Task: estimate the HSE06 result for the TiSiC₂ (11-20) surface (space group P3m1) (6.4 Å thick layer).
Answer: ionization potential 4.95 eV

Task: estimate the r²SCAN+SOC result for B substituting for Si (next to 1 Ge and 3 Sn) in Si2GeSn (space group R3m) (1 in 14) (remark: doubtful: it includes the strain energy of another functional's geometry).
Answer: substitution energy 0.66 eV